Calculated properties

Task: estimate the PBE result for fluorine substituting for oxygen ($\mathrm{F_{O}}$) (4-fold site) in Ba$_2$LaNbO$_6$ (C2/m, monoclinic) (F doping level: 16.7%).
Answer: a 10.59 angstrom, unit-cell parameter b 6.375 angstrom, lattice parameter c 6.180 angstrom, avg. dopant–NN distance 2.360 angstrom and relative change in volume per atom 2.922 %

Q: What does SCAN give for rocksalt aluminum arsenide(001) (Fm$\bar{3}$m, cubic) (13.1 Å thick) (remark: doubtful)?
A: The D(E) averaged from about 0.2 eV below to about 0.2 eV above E$_F$ is 0.365 states/eV per atom.

Task: estimate the PBEsol+D3(BJ) result for Cd$_2$HgSeTe$_2$(010) (Imm2, orthorhombic) (9.2 Å thick) (remark: doubtful: it includes the strain energy of another functional's geometry).
Answer: E$_{surf}$ 0.42 J/m²

Q: What does PBE give for HfZrTi$_2$O$_8$ (P1, triclinic)?
A: The volume per atom is 11.1 A^3/atom.